With r2SCAN, we obtain for thallous formate (TlHCO2) [#52] a ΔEf of -0.94 eV per atom.